Computed values

- SiH3N(CH3)2 adsorbed on Ni/Si-terminated NiSi(010) (axes b < a < c): rev-vdW-DF2 (remark: some starts fell apart, so it may be short-lived) longest Si-H bond length within the adsorbate 1.86 Å